MgZnTe2 in I-42d, #122, nitrogen substituting for tellurium (N_Te), in the growth that favours it most | r2SCAN+rVV10 with HSE06 band edges | formation energy with Fermi level in mid gap: 1.47 eV